{"formula": "Sr4La2Sb3O2", "sg": "I4/mmm", "xc": "r²SCAN+rVV10", "unscreened plasma energy of free electrons [eV]": 2.04, "least unscreened plasma energy over polarisations [eV]": 0.25, "lowest plasmon [eV]": 0.92, "width of clear window above plasmon [eV]": 0.72, "sunlight absorbed by an opaque piece [%]": 72, "daylight through a 10 nm film [%]": 52}
{"formula": "SrLa2P", "sg": "R3m", "xc": "r²SCAN+rVV10", "unscreened plasma energy of free electrons [eV]": 1.33, "least unscreened plasma energy over polarisations [eV]": 1.27, "lowest plasmon [eV]": 10.78, "plasmonic quality −ε1/ε2 at 633 nm": 0.16, "sunlight absorbed by an opaque piece [%]": 55, "daylight through a 10 nm film [%]": 53}
{"formula": "ScHf2Zr", "sg": "R3m", "xc": "DFT (r2SCAN)", "unscreened plasma energy of free electrons [eV]": 3.63, "least unscreened plasma energy over polarisations [eV]": 2.98, "lowest plasmon [eV]": 15.84, "plasmonic quality −ε1/ε2 at 633 nm": 0.10, "sunlight absorbed by an opaque piece [%]": 40, "daylight through a 10 nm film [%]": 25}
{"formula": "SrPt2GaSn", "sg": "P21/m", "xc": "DFT (r2SCAN)", "unscreened plasma energy of free electrons [eV]": 4.26, "least unscreened plasma energy over polarisations [eV]": 3.57, "lowest plasmon [eV]": 12.46, "plasmonic quality −ε1/ε2 at 633 nm": 0.60, "sunlight absorbed by an opaque piece [%]": 36, "daylight through a 10 nm film [%]": 32}
{"formula": "LaMgIrGe2", "sg": "I-4m2", "xc": "DFT (r2SCAN)", "unscreened plasma energy of free electrons [eV]": 3.31, "lowest plasmon [eV]": 15.16, "sunlight absorbed by an opaque piece [%]": 49, "daylight through a 10 nm film [%]": 28, "width of hyperbolic range [eV]": 0.00, "mean interband ε2 from 800 to 2500 nm": 30}
{"formula": "ScHf3Ga12", "sg": "P4mm", "xc": "DFT (r2SCAN)", "unscreened plasma energy of free electrons [eV]": 4.77, "least unscreened plasma energy over polarisations [eV]": 3.56, "lowest plasmon [eV]": 14.96, "sunlight absorbed by an opaque piece [%]": 38, "daylight through a 10 nm film [%]": 11, "width of hyperbolic range [eV]": 0.00}
{"formula": "Sc4Pt3Ag", "sg": "R-3m", "xc": "DFT (r2SCAN)", "unscreened plasma energy of free electrons [eV]": 4.83, "least unscreened plasma energy over polarisations [eV]": 4.66, "lowest plasmon [eV]": 12.31, "plasmonic quality −ε1/ε2 at 633 nm": 0.77, "sunlight absorbed by an opaque piece [%]": 37, "daylight through a 10 nm film [%]": 56}
{"formula": "Y3Cu2In4", "sg": "C2/m", "xc": "DFT (r2SCAN)", "unscreened plasma energy of free electrons [eV]": 3.45, "least unscreened plasma energy over polarisations [eV]": 3.16, "lowest plasmon [eV]": 12.48, "plasmonic quality −ε1/ε2 at 633 nm": 0.09, "sunlight absorbed by an opaque piece [%]": 46, "daylight through a 10 nm film [%]": 33}
{"formula": "SrRhPd2B", "sg": "P4/mmm", "xc": "DFT (r2SCAN)", "unscreened plasma energy of free electrons [eV]": 3.09, "least unscreened plasma energy over polarisations [eV]": 2.87, "lowest plasmon [eV]": 13.18, "interband onset [eV]": 0.53, "plasmonic quality −ε1/ε2 at 633 nm": 0.08, "sunlight absorbed by an opaque piece [%]": 45}
{"formula": "Co2AlB2", "sg": "P4/mbm", "xc": "DFT (r2SCAN)", "unscreened plasma energy of free electrons [eV]": 3.09, "lowest plasmon [eV]": 23.75, "plasmonic quality −ε1/ε2 at 633 nm": 0.00, "sunlight absorbed by an opaque piece [%]": 49, "daylight through a 10 nm film [%]": 43, "mean interband ε2 from 800 to 2500 nm": 34}
{"formula": "ScMg4Rh5", "sg": "P4/mmm", "xc": "DFT (r2SCAN)", "unscreened plasma energy of free electrons [eV]": 6.13, "least unscreened plasma energy over polarisations [eV]": 5.52, "lowest plasmon [eV]": 14.43, "plasmonic quality −ε1/ε2 at 633 nm": 0.37, "sunlight absorbed by an opaque piece [%]": 34, "daylight through a 10 nm film [%]": 34}
{"formula": "Ba2IrAu", "sg": "P2_1/m", "xc": "DFT (r2SCAN)", "unscreened plasma energy of free electrons [eV]": 2.53, "least unscreened plasma energy over polarisations [eV]": 2.14, "lowest plasmon [eV]": 8.32, "sunlight absorbed by an opaque piece [%]": 55, "daylight through a 10 nm film [%]": 35, "width of hyperbolic range [eV]": 0.00}